r²SCAN gives KNaAg2Zn2Si2O8 (P1) a formation energy of -1.96 eV/atom. r²SCAN predicts that AgNpO4 (P21/c) has a formation energy of -2.00 eV/atom. DFT-LDA gives NbHf11Sc4N16 (P4/mmm, No. 123) a formation energy of -2.17 eV/atom. r²SCAN+rVV10 gives Rh4GeSbAs2 (Pm, No. 6) a formation energy of -0.55 eV/atom. PBE0 predicts that hexagonal TiZnO3 has a formation energy of -2.55 eV/atom. When it is measured, the formation enthalpy is -309.1 kcal/mol (298 K). r²SCAN gives Sr21B6N20 (P1, No. 1) a formation energy of -1.03 eV/atom. r²SCAN predicts that MgBe3TeSe3 (Pmn21) has a formation energy of -0.92 eV/atom. r²SCAN gives ordered Zn2Ge0.75Si0.25O4 (P-4, No. 81) a formation energy of -1.86 eV/atom. r²SCAN gives W7Y4Li2O22 (P3, No. 143) a formation energy of -2.67 eV/atom. r²SCAN+rVV10 predicts that RuPdSbTe3 (Pm, No. 6) has a formation energy of -0.35 eV/atom. r²SCANh predicts that Bi4GaGe4O18As (P1, No. 1) has a formation energy of -1.60 eV/atom. r²SCAN+rVV10 gives Ga2SrSe4 (Cccm, No. 66) a formation energy of -1.23 eV/atom. r²SCAN predicts that KLaCu2Sb2S6 (Pmn21) has a formation energy of -0.96 eV/atom. r²SCAN+rVV10 predicts that Al3LiNaSbTe4 (P1, No. 1) has a formation energy of -0.64 eV/atom. r²SCAN predicts that Mg3S2O12Se (I41/amd, No. 141) has a formation energy of -1.85 eV/atom. r²SCAN+rVV10 predicts that Mg3Ge2Se2 (R-3m) has a formation energy of -0.74 eV/atom. r²SCAN gives Re4Ta3Ti (R-3m, No. 166) a formation energy of -0.51 eV/atom. GGA-PBEsol predicts that PdPt4Au (C2/m) has a formation energy of -0.02 eV/atom. r²SCANh gives Ba22PbHgW8O48 (P-1) a formation energy of -2.79 eV/atom. r²SCAN predicts that ordered TaTe0.5Se1.5 (P63/mmc, No. 194) has a formation energy of -0.80 eV/atom. r²SCAN+rVV10 gives ScHf2Ge4VSe12 (P312, No. 149) a formation energy of -0.86 eV/atom. r²SCAN+U predicts that GaFeSr3O6 (Cmcm, No. 63) has a formation energy of -2.64 eV/atom. HSE gives Ir2SiO6 (Cmmm, No. 65) a formation energy of -1.31 eV/atom. r²SCAN predicts that Nb9Rb4O16 (Cm, No. 8) has a formation energy of -2.48 eV/atom. r²SCAN predicts that La4N3F (Cmmm, No. 65) has a formation energy of -1.94 eV/atom. HSE gives Ba2InAlO5 (P63/mmc) a formation energy of -2.59 eV/atom. r²SCAN+U predicts that Cr2Ca3Si3O12 garnet has a formation energy of -3.15 eV/atom. In the lab, it shows a formation enthalpy of -6034.6 kJ/mol (uvarovite, 298 K). HSE predicts that Mg3Cu4TeO8 (R-3m, No. 166) has a formation energy of -1.49 eV/atom. r²SCAN gives Mg3BaGeN4 (P-1, No. 2) a formation energy of -0.87 eV/atom. HSE06+D3 gives ordered RbAgTe0.5S0.5 (Pmma, No. 51) a formation energy of -0.72 eV/atom. r²SCAN gives Fe5Co9NiSi5 (P21) a formation energy of -0.39 eV/atom. r²SCAN gives CrNi2 (C2/m) a formation energy of 0.13 eV/atom.